- (OH + H)/Si₀.₅Ge₀.₅(100) (one Si–OH and one Ge–H per dimer, alternate sides of the row), etch step (*Ge)2(*GeH)Si(OH) + HF(g) → (*Ge)2(*GeH)SiF + H2O(g) (HF replacing OH), cleavage of the 1.66 Å bond of the Si initially coordinated by O at 1.66 Å and Ge at 2.39, 2.39 and 2.46 Å, cell area 1.22 nm²: r2SCAN+rVV10 (remark: one random arrangement of the alloy) product Si-F bond length (new bond) 1.61 Å
- amorphous SiO₂ surface carrying 4.1 × 10¹⁴ OH/cm², band of the Si-O stretch of OH bonded to Si (mixed with the motion of the slab's own bonds; bend of OH bonded to Si; one mode per cell) at the reacting site after the step O-H* + SiHCl3 → O-SiHCl2* + HCl, lateral cell size 1.5 nm²: r2SCAN+rVV10 (remark: one small patch, and a learned potential made the glass; the product may have lower forms) average length of the stretching bonds 1.626 Å, Cartesian spring constant between the bonded atoms along the internuclear axis 26.5 eV/Å²
- wurtzite Al₀.₇₅Sc₀.₂₅N doped with 8.33% B on the cation sites, film orientation (0001), -2% biaxial strain, Al₃₂Sc₁₂B₄N₄₈ simulation cell, one quasi-random structure: r2SCAN+rVV10 (remark: this method missed its lab check) high-frequency dielectric constant perpendicular to the c axis 4.89, electronic dielectric constant along [0001] 5.08
- gas-phase protolysis Si(CH3)3(N(CH3)2) + N2H4 → Si(CH3)3(NHNH2) + HN(CH3)2: PW6B95-D3(BJ)//ωB97X-D3(BJ) enthalpy change of the reaction at 298 K -2.5 kJ mol⁻¹
- a-InGaZnO₄, In atom (neighbours O at 2.12, 2.15, 2.24 and 2.44 Å; nearest metal Ga at 2.96 Å; 2.63 Å from the defect) with the most spin in its sphere at an O vacancy holding one H (charge 0; as H on metal; the missing O was bonded to 1 Ga and 2 Zn; nearest metals Ga at 1.7 Å, Zn at 2.1 Å, In at 2.6 Å, Zn at 3.0 Å and Zn at 3.4 Å): HSE06 on r2SCAN geometries (remark: a learned potential made the glass; this form is never the stable one in HSE06) s-projected atomic spin population (PAW sphere) 0.273 electrons, np↑ − np↓ within the atomic PAW sphere 0.068 electrons, l = 2 spin population in the atom's PAW augmentation sphere 0.000 electrons
- zinc-blende GaP [F4̄3m, no. 216], Ga interstitial (Gaᵢ), charge +2, spin 1/2, about Td symmetry, nucleus: P with 4 Ga at 2.34 to 2.37 Å, 5.96 Å from the atom with the most spin, mean of 12 alike: r2SCAN on HSE06 geometries site spin magnetisation (Voronoi-cell integration) 0.010 electrons
- reactant complex of the gas-phase ligand exchange Pt(acac)2 + Zn(C2H5)2 → Pt(C2H5)(acac) + Zn(C2H5)(acac), singlet; acac: acetylacetonate: ωB97X-D3(BJ) S − ΣS(free reactants) at 298 K, 1 bar -168.4 J/(mol K), Σq_Hirshfeld (atoms of reactant 1) 0.25 e
- brookite TiO2 with 4 La for Ti and 2 O vacancies in 8 formula units, most stable of the configurations tested, unstressed, P1 space group: r2SCAN+rVV10 (remark: not checked against measurements; the brookite cell is probably only metastable; the brookite cell is partly reconstructed; the brookite cell's phonons weren't tested) length of the shortest cell axis 5.602 Å, middle lattice parameter 6.092 Å, largest of the lattice constants a, b and c 10.341 Å, volume per f.u. 43.47 Å³, largest displacement magnitude u_max from ideal positions 1.41 Å
- diamond cubic Si, N interstitial (Nᵢ), 0 charge state, S = 1/2, symmetry close to Cs: PBEsol on HSE06 geometries spin population summed over all N atoms 0.01 electrons, spin population summed over all Si atoms 0.99 electrons
- Si₄₀O₇₀ model of amorphous SiOₓ with x = 1.75, reaction Si-Si + HF → Si-F + H-Si of one molecule with one Si-Si bond, at one 2.32 Å bond picked as typical, with the attacked Si bonded to 3 O and 1 Si, and the leaving Si to 3 O and 1 Si at angles of 104°, 114° and 115° to the bond, in the product: r2SCAN+rVV10 (remark: the glass is a bond-switching model) d(Si_attacked–Si_leaving) 3.86 Å, Si–F_mol distance at the attacked Si 1.58 Å, distance of the transferred hydrogen atom from the molecule's fluorine atom 4.34 Å, Si(leaving)–H(transferred) distance 1.47 Å
- freestanding HfO₂ membrane with (110) faces and 4 cation layers, derived from the polar oIII polymorph (Pca2_1), bulk P ∥ c, clean slab: r2SCAN+rVV10 (remark: not checked against measurements) projection of the mid-slab polar displacement onto its bulk direction, normalized by the bulk magnitude 80 %, absolute in-plane polar displacement of the cations with respect to the anions at mid-film 0.230 Å, size of the out-of-plane polar shift between the cation and anion sublattices in the middle of the film 0.000 Å
- gas-phase reaction [Cu(OH)]2 → 2 Cu(OH): a collision-limit estimate on r2SCAN-D4//PBE0-D3(BJ) (remark: not checked against measurements) maximum possible log10 k∞ at 200 °C, k∞ in s⁻¹ -7.6, maximum possible log10 k∞ at 300 °C, k∞ in s⁻¹ -3.4, maximum possible log10 k∞ at 400 °C, k∞ in s⁻¹ -0.4
- C2H2 adsorbed on bare Cu(111), coverage 1.14 per nm², intact: rev-vdW-DF2 closest bonding distance of adsorbate C to surface Cu 2.03 Å
- the reaction MoF5(g) + 5/4 SiH4(g) → Mo(s) + 5/4 SiF4(g) + 5/2 H2(g): r2SCAN+rVV10//rev-vdW-DF2 (remark: this method missed its lab check, putting depositions too far uphill) E_elec(products) − E_elec(reactants) -6.07 eV, Gibbs free energy change at 200 °C for gaseous reactants and products each at 1 bar -6.59 eV, Gibbs free energy change at 300 °C for gaseous reactants and products each at 1 bar -6.69 eV, Gibbs free energy change at 400 °C for gaseous reactants and products each at 1 bar -6.79 eV
- step TaCl₅* + H* → TaCl₄* + HCl* on Al₃Ta(110) with Al termination: harmonic transition-state theory on optB88-vdW//rev-vdW-DF2 (remark: the same calculation in rev-vdW-DF2 missed its lab check on barriers; only an estimate, as no saddle converged) log10(kf/s⁻¹) at 200 °C, per site at unit coverages 3.3, log10(kf/s⁻¹) at 300 °C, per site at unit coverages 4.8, log10(kf/s⁻¹) at 400 °C, per site at unit coverages 5.8
- CuAl2 [I4/mcm], S on Cu's site: DFT-PBEsol (remark: not checked against measurements) relative formation energy of S (most stable site = 0) under extreme Cu-rich conditions, at which a native defect forms at no energy cost 1.33 eV, relative formation energy of S (most stable site = 0) under extreme Al-rich conditions, at which a native defect forms at no energy cost 0.14 eV, formation energy above that of the most favorable S site, for chemical potentials at the middle of their allowed range 0.67 eV